Simulation summary

Compound & System & Functional & Remark & Result \\
\hline
amorphous SiO2 surface with an F coverage of 4.1 nm⁻² & etch step (*O)2SiF2 + CF3(g) → (*O)SiF2(CF3) + *O• (CF3• breaking the Si-O back bond, from the Si side; once the site has reacted with 1 HF), one Si at the site coordinated before the step to F at 1.56 and 1.57 Å and O at 1.60 and 1.60 Å, 1.45 nm² simulation cell & RPBE//r2SCAN+rVV10 & not checked against measurements; one patch of a glass that a learned potential made; one site of one small amorphous model; the surface is metastable, as it has a lower form & reactant adsorption energy before reaction (negative means binding) 0.20 eV; reaction energy relative to the separated reactants 2.44 eV \\
(2×1)-reconstructed Si(100) carrying one Cl on every dimer atom & etch step (*Si)2(*SiCl)SiCl + Cl(g) → (*Si)(*SiCl)SiCl2 + *Si• (Cl• breaking the Si-Si back bond; biaxially strained by -2%), 1.14 nm² surface cell & r2SCAN+rVV10 & not checked against measurements; its electronic state is in doubt; the radical is already chemically bound; without the halogen atom's spin-orbit coupling & reactant adsorption energy before reaction (negative means binding) -1.37 eV \\
Ge(100)-(2×1)-H with singly H-terminated dimer atoms & reaction Ge-H* + ZrCl4 → Ge-ZrCl3* + HCl (ligand exchange on a hydrogen-ended surface), 1.28 nm² surface cell & HSE06-D3(BJ)//r2SCAN+rVV10 & not checked against measurements & reactant adsorption energy (negative if bound) -0.81 eV; ΔE_rxn from the separated reactants to the separated products 0.80 eV; energy of the adsorbed products relative to the separated reactants, before desorption 0.37 eV; energy cost of desorbing the gaseous product from the surface 0.43 eV \\